DFT results

Crystal, Symmetry, Functional, Bulk modulus [GPa]
intermetallic Zr2MnVPt4, Cmmm, PET-OMat-S (machine-learned potential), 136